Relaxed structures from a DFT study of cleavage through a sheet of Y on Ru sites in the (0001) plane of Ru (P63/mmc); 3.95 Y per nm² or 1 per 4 primitive cells of the plane, neutral cell, cut between atomic planes 2.13 Å apart

They can include metastable forms, forms that only their symmetry keeps from distorting, and reference structures, such as a clean host or a free molecule. Many lattices were held, and may come from another functional. Learned potentials proposed many of the starting structures, and made any amorphous part.

A slab (31 Ru and 1 Y atoms), relaxed in r2SCAN with the first 8 atoms held:
32
Lattice="5.4084 0 0 2.7042 4.6838 0 0 0 27.4" pbc="T T F"
Ru 1.353 0.78 12.641
Ru 4.057 0.78 12.641
Ru 2.705 3.122 12.641
Ru 5.409 3.122 12.641
Ru 2.705 1.561 14.771
Ru 5.409 1.561 14.771
Ru 4.057 3.903 14.771
Ru 6.761 3.903 14.771
Ru 2.697 1.565 6.331
Ru 5.417 1.565 6.331
Ru 4.057 3.903 6.34
Ru 6.761 3.894 6.331
Ru 1.353 0.779 8.373
Ru 4.057 0.78 8.385
Ru 2.706 3.123 8.373
Ru 5.408 3.123 8.373
Ru 2.704 1.562 10.513
Ru 5.411 1.562 10.513
Ru 4.057 3.903 10.524
Ru 6.761 3.901 10.513
Ru 1.353 0.777 16.892
Ru 4.057 0.78 16.902
Ru 2.708 3.124 16.892
Ru 5.407 3.124 16.892
Ru 2.729 1.547 19.009
Ru 5.385 1.547 19.009
Ru 4.057 3.903 19.031
Ru 6.761 3.93 19.009
Ru 1.353 0.795 21.062
Ru 2.693 3.115 21.062
Ru 5.422 3.115 21.062
Y 4.057 0.78 22.021

A periodic cell of the crystal with a sheet of the guest (Ru31Y), relaxed in r2SCAN:
{"group": "P-6m2", "cell": {"a": 5.408, "c": 17.26}, "sites": [["Ru", "1d", "1/3", "2/3", 0.5], ["Ru", "2g", 0, 0, 0.123], ["Ru", "2g", 0, 0, 0.3764], ["Ru", "2h", "1/3", "2/3", 0.2524], ["Ru", "3j", 0.3336, 0.1668, 0], ["Ru", "3k", 0.3322, 0.1661, 0.5], ["Ru", "6n", 0.0001, 0.5001, 0.377], ["Ru", "6n", 0.328, 0.164, 0.2547], ["Ru", "6n", 0.5047, 0.0095, 0.1338], ["Y", "1c", "1/3", "2/3", 0]]}
